formula  space group  theory  density of states within about 0.4 eV of the Fermi level [states/eV per atom]
NiPtCo2Al8  P422  LDA  0.506